First-principles data

O2SnZn [P-6m2] by DFT-PBE → density 5.669 g cm⁻³, mean nearest-neighbour distance 2.232 angstrom, unit cell dimension a 3.866 angstrom, c-axis lattice parameter 4.891 angstrom, mean Sn-site bond distance (CN = 5) 2.317 angstrom
BaO6SrTi2 [Fm-3m] by MACE-MPA-0 (machine-learned potential) → V/N 12.7 Å3/atom
ordered HgBr0.5I0.5 [I4mm], (110) biaxial strain, ε = +3% by DFT-PBEsol → unit cell dimension a 4.781 angstrom, c-axis lattice parameter 11.77 angstrom, density 7.513 g cm⁻³, mean nearest-neighbour distance 2.662 angstrom, shortest Br–neighbor distance in the first coordination shell 2.625 angstrom, longest Br–neighbour distance in the first coordination sphere 2.625 angstrom
CoIr [P-3m1] by DFT-PBEsol → density of electronic states g(E) within roughly 0.2 eV on either side of the Fermi level 0.985 states/eV per atom, average vF 3.827 10⁵ m/s, spin polarization P close to the Fermi level 0.94 %, maximum local spin moment 1.581 μ_B, unscreened plasma energy averaged over polarisation directions 6.330 eV, in-plane Drude plasma frequency 6.608 eV
LaY [P3m1], under +1.5% shear between [1-100] and [11-20] by DFT-PBE (remark: doubtful) → average vF 2.227 10⁵ m/s
BaBiLi [P-62m] by PBE+D3(BJ) → V/N 32.5 Å3/atom
LiFeGaF6 [P321] by DFT-r2SCAN → calculated band gap on the k-point mesh, which may exceed the true gap (0 if below 0.1 eV) 1.17 eV
W2Se3S, sheet, +2% biaxial strain in its plane by GFN1-xTB (tight binding) → electron effective mass 0.41 m_e
As2BIn4P3 [R3m] by DFT-PBEsol → formation enthalpy 0.07 eV/atom
ordered RuGe0.75Si0.25 [R3], (0001) biaxial strain, ε = -0.75% by DFT-PBEsol → E(ε) − E(0) 2.261 meV per atom, average in-plane stress (σxx + σyy)/2 (tensile > 0) -3.176 GPa
MoVC2 [Pmma], +0.5% biaxial strain in the (010) plane by PET-MAD-S 1.6 (machine-learned potential) → V/N 10.0 Å3/atom
Hg2ZnSTe2 [Imm2] by Stillinger-Weber (force field) (remark: without LO-TO splitting) → highest-frequency Γ mode without LO–TO splitting 406 cm-1